DFT results

Q: What does rev-vdW-DF2 give for Ir(CH2CCH2)* → Ir* + CH2CCH2* on the Ir(111) surface?
A: The stretched Ir-C bond length in the TS geometry (bond breaking) is 2.68 Å, the imaginary frequency of the transition state (magnitude, rigid slab) is 95 cm⁻¹, the q_Bader(ads) at the TS is -0.26 e and the ZPE(TS) − ZPE(reactant state) is -0.01 eV.